First-principles data

| formula | symmetry | functional | remark | K/G | longitudinal speed of sound [km/s] | shear sound velocity [km/s] | average sound velocity [km/s] | Debye temperature (Θ<sub>D</sub>) [K] | minimal lattice thermal conductivity (k<sub>min</sub>) [W/mK] |
|---|---|---|---|---|---|---|---|---|---|
| AuLa<sub>4</sub>SeTe<sub>2</sub> | P2/m, No. 10 | r2SCAN+rVV10 | metallic, and in good metals electrons carry most of the heat | 2.31 | 3.69 | 1.93 | 2.16 | 204 | 0.42 |
| Y2MgN | P63/mmc | r²SCAN | metallic, and in good metals electrons carry most of the heat | 1.89 | 5.23 | 2.92 | 3.25 | 345 | 0.78 |
| CaGaGeNSr | P2<sub>1</sub>/m, No. 11 | r²SCAN | - | 1.49 | 4.99 | 2.97 | 3.29 | 351 | 0.78 |
| In<sub>5</sub>TiZr<sub>6</sub> | P2/m, No. 10 | r²SCAN | metallic, and in good metals electrons carry most of the heat | 2.25 | 4.63 | 2.45 | 2.74 | 292 | 0.68 |